Calculations on a two-dimensional structure of GeBiSbTe4 with PBE0@PBE (remark: doubtful: the step to a band edge, which was taken from another method's bands, may not hold here) yield an ionisation energy of 5.57 eV. Calculations on the Ba2LaNbO6(010) surface [No. 12] (t_film = 12.3 Å) with DFT (PBE) yield an ionisation energy of 4.95 eV. With DFT-LDA, we obtain for a two-dimensional structure of ordered Sb2S0.5Se0.5Te2 [No. 8] (2-layer-thick film) (remark: doubtful) an ionisation energy of 5.60 eV. With PBEsol+D3(BJ), we obtain for a two-dimensional structure of ordered In0.75Ga0.25Te0.25Se0.75 [No. 8] (1 monolayer) (remark: doubtful) an ionisation energy of 5.96 eV.